hybrid DFT (HSE06) gives LaIn2O4 [Cmcm] a formation energy from the elements of -1.96 eV per atom.

PET-OMAD-S+D3(BJ) (machine-learned potential) gives Mg2Hg3SeSTe3 [C2221] a formation energy from the elements of -0.37 eV per atom.

DFT (PBEsol) predicts that Na2H4ScO4Cl [P4/nmm] has a formation energy from the elements of -1.77 eV per atom.

RPA@r2SCAN gives NaLiZrF6 [P312] a formation energy from the elements of -3.55 eV per atom.

DFT (r2SCAN) predicts that Na2BiFeO4 [P2/m] has a formation energy from the elements of -1.53 eV per atom.

DFT (r2SCAN) gives Hf4NiGaN2 [P-6m2] a formation energy from the elements of -1.16 eV per atom.

DFT (r2SCAN) predicts that Hf2Ti2C3 [C2/m] has a formation energy from the elements of -1.03 eV per atom.

DFT (LDA) predicts that FePt2Ga [P4/mmm] has a formation energy from the elements of -0.34 eV per atom.

PET-OMAD-S (machine-learned potential) predicts that Rb2InH5 [P4/mmm] has a formation energy from the elements of -0.09 eV per atom.

DFT (r2SCAN) gives LiSr2AgO4 [P4/mmm] a formation energy from the elements of -2.05 eV per atom.

MACE-MPA-0 (machine-learned potential) predicts that Ce2IrRh5B2 [I4/mmm] has a formation energy from the elements of -0.75 eV per atom.

DFT (LDA) gives FeCo2Al3 [I4/mmm] (I4/mmm ordered phase, 67% dissimilar pairs) a formation energy from the elements of -0.61 eV per atom.